Calculated properties

Q: What does HSE06 give for a complex of F on the O site and La on the Zr site in ZrSiO4 in I41/amd?
A: The metastable (0/1-) acceptor level above the valence band is 6.05 eV and the metastable (0/1-) acceptor level below the conduction band is 0.40 eV.

Task: estimate the r2SCAN result for BaPtTaO6(11-22) in P312 (terminated by a half-occupied layer of O, with O, a half-occupied layer of O and BaPtTa beneath).
Answer: directionally averaged tensile surface stress 0.2 N/m

Q: What does r2SCAN give for BaCaAg(001) in P21/c (Ca-terminated, with Ba beneath)?
A: The specific surface energy is 0.55 J m⁻².

Task: estimate the r2SCAN+rVV10 with HSE06 band edges result for a native Sb interstitial in ordered Ga0.75Al0.25Sb in P-43m (in the growth environment that most promotes this defect).
Answer: defect formation energy at the valence band maximum (q = -3) 6.29 eV

Task: estimate the HSE06 result for ordered CuGaTe0.5S1.5(20-1) in C2 (Cu-terminated, with S beneath, from the bulk band edges).
Answer: VBM depth below vacuum 5.71 eV

Q: What does r2SCAN give for the (133) surface of BaCu2P4 in Fddd (ending in CuP2 over P)?
A: The E_vac − EF is 3.87 eV.

Task: estimate the r2SCAN with HSE06 band edges result for Mg on Y's site in YZnPO in R-3m (in the growth that favours it most).
Answer: formation energy with the Fermi level at midgap 0.73 eV

Q: What does r2SCAN give for the (100) surface of Ti8PdZn3 in P4/mmm (ending in half a plane of Ti4Zn2 over Ti4PdZn)?
A: The directionally averaged tensile surface stress is 3.2 N/m.

Q: What does r2SCAN+rVV10 give for SiS2-type BeBr2(010) (Br-terminated, with Be beneath, from the bulk band edges)?
A: The CBM depth below vacuum is 1.48 eV.

Task: estimate the DD-RSH-CAM result for an Al-on-N antisite defect in Ca3AlN3 in P21/c (atomic position 4e: 0.34, 0.07, 0.68).
Answer: (4+/3+) transition level above the valence band 1.92 eV, (4+/3+) transition level below the conduction band 2.12 eV, (3+/1+) transition level above the valence band 2.52 eV, (3+/1+) transition level below the conduction band 1.52 eV, (1-/2-) double acceptor level above the valence band 3.26 eV and (1-/2-) double acceptor level below the conduction band 0.77 eV

Q: What does HSE06 give for O on the Sb site in Mg3Sb2 in P-3m1?
A: The (1+/0) donor level above the valence band is 0.62 eV and the (1+/0) donor level below the conduction band is 0.00 eV.

Task: estimate the r2SCAN with HSE06 band edges result for a Ba vacancy in Ba2AlNbO6 in Fm-3m (in the growth environment that most promotes this defect) (remark: further charges may be stable).
Answer: defect formation energy at the valence band maximum (q = +2) 4.08 eV, defect formation energy at the valence band maximum (q = 0) 5.50 eV, defect formation energy at the valence band maximum (q = -1) 5.62 eV and defect formation energy at the valence band maximum (q = -2) 6.21 eV

Q: What does HSE06 give for a complex of C on the Al site and F on the O site in α-Al2O3 (remark: C_Al–F_O(-3) has rearranged away from the named sites; C_Al–F_O can rearrange into a lower defect; the host may rearrange around C_Al(-3))?
A: The association energy for (C_Al–F_O) (q = -3) formed from C_Al (q = -3) + F_O (q = 0) (positive if bound) is 5.18 eV.

Task: estimate the r2SCAN+rVV10 with HSE06 band edges result for F on S's site in KCuS in Pnma.
Answer: (1+/0) donor level above the valence band 1.56 eV, (1+/0) donor level below the conduction band 1.38 eV, (0/1-) acceptor level above the valence band 1.81 eV and (0/1-) acceptor level below the conduction band 1.13 eV

Q: What does r2SCAN give for ordered Cu2Hg0.6Zn0.4SnS4(11-4) in C2 (Hg3Zn2Sn5S10-terminated, with Cu10S10 beneath, from the bulk band edges)?
A: The CBM depth below vacuum is 5.09 eV.

Q: What does r2SCAN with HSE06 band edges give for Co on the C site in 3C-SiC (in the growth environment that most promotes this defect) (remark: further charges may be stable)?
A: The defect formation energy at the valence band maximum (q = +3) is 2.71 eV, the defect formation energy at the valence band maximum (q = +2) is 2.67 eV, the defect formation energy at the valence band maximum (q = +1) is 3.24 eV and the defect formation energy at the valence band maximum (q = -1) is 8.07 eV.

Task: estimate the HSE06 result for Ca5CuO6(10-1) in C2/m (O-terminated, with Ca5CuO4 beneath, from the bulk band edges).
Answer: VBM depth below vacuum 4.71 eV

Task: estimate the r2SCAN result for TmCuGe(10-10) in P63/mmc (CuGe-terminated, with 2 Tm beneath).
Answer: specific surface energy 1.98 J m⁻²

Task: estimate the r2SCAN result for SrCaSnN(010) in Cmcm (Sn-terminated, with Sn beneath and, on the other side, Sr-terminated, with N beneath).
Answer: mean surface excess energy per unit area 0.92 J m⁻² and azimuthally averaged mean surface stress (tensile > 0) 0.9 N/m

Q: What does r2SCAN with HSE06 band edges give for F on the O site in 2H-CuInO2?
A: The (1+/0) donor level above the valence band is 1.58 eV and the (1+/0) donor level below the conduction band is 0.10 eV.

Task: estimate the r2SCAN result for Ba2RhN2(001) in I4/mmm (BaN-terminated, with Rh beneath).
Answer: E_vac − EF 1.39 eV

Task: estimate the r2SCAN+rVV10 result for Rb2MoS4(100) in Pnma (RbS2-terminated, with S, a half-occupied layer of Mo and Rb beneath).
Answer: surface relaxation Δz of the outer S atoms (relative to the slab center, outward positive) -0.03 angstrom and surface relaxation Δz of the outer Rb atoms (relative to the slab center, outward positive) 0.01 angstrom

Q: What does r2SCAN give for a complex of O on the P site and a P vacancy in cubic GaP (remark: the host may rearrange around O_P–v_P(0); O_P–v_P can rearrange into a lower defect)?
A: The metastable (1+/0) donor level above the valence band is 0.43 eV.

Task: estimate the HSE06 result for S migration by the interstitial mechanism in GaN in P63mc (wurtzite, charge 0).
Answer: energy barrier for migration within the (0 0 1) plane 1.27 eV

Q: What does HSE06 give for BaMgNiF6(10-10) in P-31c (terminated by Ni (out of MgNi), with a half-occupied layer of F, a half-occupied layer of F, Mg (out of MgNi) and Ba2F4 beneath, from the bulk band edges)?
A: The CBM depth below vacuum is 1.10 eV.

Q: What does r2SCAN+U give for BaNi4O8 in R-3m?
A: The net magnetization is 0.00 μ_B/atom.

Task: estimate the r2SCAN+rVV10 result for VOSe in P3m1.
Answer: nearest-neighbour V–O distance 1.94 angstrom and nearest-neighbour V–Se distance 2.54 angstrom

Task: estimate the r2SCAN result for EuPdCd(210) in Pnma (Pd-terminated, with Eu beneath).
Answer: directionally averaged tensile surface stress 0.6 N/m

Task: estimate the DD-RSH-CAM result for Ba on the Cs site in CsKZrS3 in C2/c (remark: further charges may be stable).
Answer: (1+/0) donor level above the valence band 3.24 eV and (1+/0) donor level below the conduction band 0.77 eV

Q: What does HSE06 give for a F-on-P antisite defect in BaZnPF in P4/nmm (remark: further charges may be stable)?
A: The (2+/0) transition level above the valence band is 0.64 eV and the (2+/0) transition level below the conduction band is 0.58 eV.

Task: estimate the r2SCAN result for the (100) surface of Ir4Ge3Si in Pm (ending in half a plane of Ge over Ge, 2 Ir and Si).
Answer: E_vac − EF 4.57 eV

Q: What does r2SCAN give for a neutral Pt vacancy in WPt6Cu5 in Cmmm (site 8n at 0 0.17 0.25, Pt-rich) (remark: ends as Cu on Pt's site beside a vacancy of Cu)?
A: The E_form is 1.52 eV.